In6N2P3As in P3m1; PBEsol; E_f 0.02 eV/atom
Bi3GaS3Te3 in Pm, (001) biaxial strain, ε = +2.4%; r2SCAN+rVV10; calculated E_g 0.72 eV
Ta4NbW5 in P4/mmm; PBEsol; electronic DOS in a window of about ±0.2 eV centered on the Fermi energy 0.678 states/eV per atom; modulus of rigidity (Hill average) 80.89 GPa; VRH Young's modulus 220.0 GPa; stiffness matrix element C11 385.0 GPa; stiffness matrix element C12 195.8 GPa; stiffness matrix element C13 201.2 GPa
Al4B3N6P in R3m; PBEsol; V/N 9.4 Å3/atom